Computed values

We ran DFT (r2SCAN) on P impurity at the hcp-Ru Σ13(31-40)[0001] STGB (Ru substitutional site, 0.6 Å off the boundary plane, 1 solute/0.83 nm²) (remark: this method missed its lab check) and found that its E_seg relative to a substitutional site in bulk Ru (negative if bound) is -2.24 eV.